Simulation summary

Crystal, System, Theory, Remark, Nuclear quadrupole coupling constant C_Q of ¹⁷O [MHz]
amorphous form of InGaZnO₄, "O atom (bonded to 2 In, 1 Ga and 1 Zn; 3.80 Å from the defect) at an O vacancy holding one H (charge -1; as H on metal; the missing O was bonded to 1 In and 3 Zn; nearest metals In at 1.4 Å, Zn at 2.2 Å, Zn at 2.4 Å, Zn at 3.0 Å and In at 3.2 Å)", HSE06 on r2SCAN geometries, "such values missed their lab check; a learned potential made the glass; metals trap two of the electrons, and in HSE06 such forms are almost never as stable as charge +1; includes a lasting rearrangement of the glass", 2.46